r2SCAN+rVV10 run on O vacancy in the interfacial region between an amorphous Al2O3 film and the SnO(001) substrate, 7.6 Å into the SnO from interface 1, total charge 0, reaction: the O vacancy + H2 → 2 H on its cations (remark: one path at one site in one model; not checked against measurements) finished: ΔEIS vs. neutral site + H2(g) = 1.11 eV, energy at the top of the minimum-energy path relative to the unreacted neutral site and isolated H2 = 1.36 eV, relative energy of the final state (zero: separated neutral site and H2 gas molecule) = 0.35 eV
HSE06 hybrid DFT run on O vacancy near the amorphous ZrO2/amorphous Al2O3 interface, 0.6 Å into the amorphous ZrO2 from interface 1, total charge 0, reaction: the O vacancy + H2 → 2 H on its cations (remark: one path at one site in one model; the H2 is bound to the site; an end point may not be fully relaxed; the start is hardly a minimum; not checked against measurements) finished: ΔEIS vs. neutral site + H2(g) = 0.56 eV
HSE06+D3(BJ) run on O vacancy in the near-interface region of amorphous HfO2 on a single WS2 layer, 6.1 Å into the amorphous HfO2 from interface 1, total charge 0, reaction: the O vacancy + H2 → 2 H on its cations (remark: one path at one site in one model; the H2 is bound to the site; not checked against measurements) finished: ΔEIS vs. neutral site + H2(g) = 0.08 eV, energy at the top of the minimum-energy path relative to the unreacted neutral site and isolated H2 = 0.19 eV, relative energy of the final state (zero: separated neutral site and H2 gas molecule) = -1.48 eV
r2SCAN+rVV10 run on O vacancy near the amorphous Al2O3/amorphous SiO2 interface, 0.5 Å into the amorphous SiO2 from interface 1, total charge 0, reaction: the O vacancy + H2 → 2 H on its cations (remark: one path at one site in one model; not checked against measurements) finished: ΔEIS vs. neutral site + H2(g) = -0.12 eV, energy at the top of the minimum-energy path relative to the unreacted neutral site and isolated H2 = 2.27 eV, relative energy of the final state (zero: separated neutral site and H2 gas molecule) = -0.47 eV